compound	space group	case	method	remark	result
bare InP(110)	-	band of the umbrella of CH3 bonded to Si (3 modes per cell) at the reacting site after the step SiMe3(NMe2) → SiMe3* + NMe2*, cell covering 1.5 square nanometres	rev-vdW-DF2	the product may have lower forms	harmonic freq. (intensity-weighted avg.) 1211 1/cm
hydroxylated monoclinic HfO2(-111), with 2.3 terminal OH and 2.3 bridging OH per nm²	-	band of the Mo-Cl stretch of Cl bonded to Mo (mixed with the Hf-O stretch of O bonded to Hf and Mo; one mode per cell) at the reacting site before the step O-H* + O-MoO2Cl* → (O)2MoO2* + HCl (earlier: MoO2Cl2 binds at O-H and loses Cl as HCl), 1.3 nm² cell	rev-vdW-DF2	such values missed their lab check in r2SCAN+rVV10; other bonds also changed, which the equation doesn't show	harmonic wavenumber 396 1/cm
diamond cubic Si	Fd-3m	In on Si's site next to Pt on Si's site, in its lowest form at each charge	HSE06	-	ε(+1/0) − E_VBM at ΔV/V = -1.5% (hydrostatic) 0.420 eV; ε(+1/0) − E_VBM at ΔV/V = +1.5% (hydrostatic) 0.421 eV; charge transition level ε(+1/0) relative to the VBM at -2% biaxial strain in the (001) plane, most favorable defect orientation 0.240 eV; charge transition level ε(+1/0) relative to the VBM at +2% biaxial strain in the (001) plane, most favorable defect orientation 0.183 eV; (+1/0) charge transition level above the VBM at -1% strain under uniaxial stress along [110], most favorable defect orientation 0.318 eV; (+1/0) charge transition level above the VBM at +1% strain under uniaxial stress along [110], most favorable defect orientation 0.318 eV
amorphous indium-gallium oxide (1:5 In:Ga)	-	Ga atom (bonded to 5 O; 3.85 Å from the defect) at interstitial H (charge -1; as a hydroxyl; nearest metals Ga at 2.6 Å, In at 2.7 Å, Ga at 2.8 Å, Ga at 3.1 Å and Ga at 3.2 Å)	LAK on r2SCAN geometries	such values missed their lab check; a learned potential made the glass; metals trap two of the electrons, and in HSE06 such forms are almost never as stable as charge +1; includes a lasting rearrangement of the glass	⁷¹Ga quadrupolar coupling constant C_Q 13.9 MHz
amorphous gallium-zinc oxide (1:1 Ga:Zn)	-	O atom (bonded to 1 Ga and 2 Zn at 1.82 to 1.93 Å), melt-quench model no. 5, without defects	r2SCAN with semicore states	such values missed their lab check; a learned potential made the glass; the sign means little, as η is near 1	¹⁷O quadrupole coupling C_Q (eQV_zz/h) -3.88 MHz
reaction Ni(acac)2(g) + 6 HCOOH(g) → Ni(s) + 16 CO(g) + 13 H2(g)	-	acac: acetylacetonate	r2SCAN+rVV10//rev-vdW-DF2	this method missed its lab check, putting depositions too far uphill	ΔE_rxn (electronic) 23.20 eV; Gibbs reaction energy at 200 °C, all gases at 1 bar each 5.00 eV; Gibbs reaction energy at 300 °C, all gases at 1 bar each 1.94 eV; Gibbs reaction energy at 400 °C, all gases at 1 bar each -1.14 eV
a Ge vacancy near the interface of SiO2 on Si0.5Ge0.5(001) strained to Si	-	3.3 Å into the Si0.5Ge0.5 from interface 2, at a site bonded to 2 Ge + 2 Si, Fermi level at the VBM of Si0.5Ge0.5, against Ge	HSE06	one site in one model; not checked against measurements	defect formation energy in charge state 0 3.63 eV
4H-SiC	#186	complex formed by a C vacancy defect and Ge replacing Si, at the h site of Si and the k site of C, spin moment 1 μB in charge state +1 and 0 μB in charge state 0	HSE06	-	ε(+1/0) − E_v 1.72 eV; E_c − ε(+1/0) 1.42 eV
heavily zinc-doped AlP (F-43m, 1.5×10²¹ dopant atoms/cm³ on 6.25% of the aluminum sites)	-	regularly spaced neutral dopants, constrained to the pristine r2SCAN cell	r²SCAN	the same calculation in HSE06 missed its lab check	relative SOC shift of the hole optical mass in the pristine crystal under equivalent rigid-band hole doping 3 %
AuAl2	Fm-3m	Pd migration by the vacancy mechanism, on Al's site, paired with a vacancy of Al	PBEsol on r2SCAN geometries	the same calculation in r2SCAN missed its lab check	activation energy for diffusion with a frozen-in vacancy concentration 0.78 eV
Si0.5Ge0.5(100)-(2×1), with one H on each dimer atom	-	etch step (*Ge)(*GeH)(*Si)SiH + Cl2(g) → (*Ge)(*GeH)SiHCl + *SiCl (Cl2 breaking the Si-Si back bond), at the Si that starts bonded to H at 1.49, Si at 2.36, Ge at 2.40 and Ge at 2.45 Å, whose 2.36 Å bond breaks, 1.22 nm² cell	r2SCAN+rVV10	one random arrangement of the alloy	product-state Si-Cl distance, shorter of the two newly formed bonds 2.07 angstrom; new Si–Cl bond length in the final state, longer of the two 2.11 angstrom
Be at the Σ5 (310)[001] symmetric tilt grain boundary in bcc Mo	-	one solute atom per 0.78 nm²	r²SCAN	only its sign was checked against measurements	Rice-Wang change in work of separation per solute atom, solute at its most stable site on either fracture surface (negative if embrittling) -0.33 eV; ΔW_sep (solute at its lowest-energy fracture-surface site) -0.07 J/m2
Ge(100)-(2×1):H with H–Ge–Ge–H dimers	-	surface Ge atom (bonded to 3 Ge, and to Si of the adsorbate; 0.1 Å above the adsorbate-free surface's top heavy atom) beside the adsorbed product of the step Ge-H* + SiH2(NEt2)2 → Ge-SiH2(NEt2)* + HNEt2, coverage = 0.78/nm2	r2SCAN+rVV10	the product may have lower forms	d_min(Ge–Ge) 2.46 angstrom; d_max(Ge–Ge) 2.50 angstrom; Ge(surface)-Si(adsorbate) bond distance 2.40 angstrom
H2 adsorbed on Si-terminated TaSi2(10-12) precovered with 11.8 Si per nm²	-	1.53 nm² cell	rev-vdW-DF2	-	adsorbate H–H bond length 0.75 angstrom
amorphous SiOₓ with x = 1.75 (modelled as Si40O70)	-	reaction Si-O + H2 → Si-H + H-O of one molecule with one Si-O bond, at one 1.61 Å bond picked as typical, with the attacked Si bonded to 4 O, and the leaving O to 2 Si at an angle of 123° to the bond	r2SCAN+rVV10	the glass is a bond-switching model	zero-point shift in the energy of the molecular precursor state at the bond (free gas and empty glass as reference) 0.04 eV; zero-point contribution to the energy of reaction (referenced to the isolated molecule and pristine glass) 0.26 eV
In-Ga-Zn oxide (amorphous, 3:2:1 metal atomic ratio)	-	O atom (bonded to 2 In and 1 Ga; 3.71 Å from the defect) at interstitial H (charge -1; as H on metal; nearest metals Zn at 1.7 Å, In at 1.8 Å, In at 2.6 Å, In at 3.3 Å and Ga at 3.7 Å)	HSE06 on r2SCAN geometries	such values missed their lab check; a learned potential made the glass; usually not the lowest form at this charge	¹⁷O quadrupole coupling C_Q (eQV_zz/h) 6.08 MHz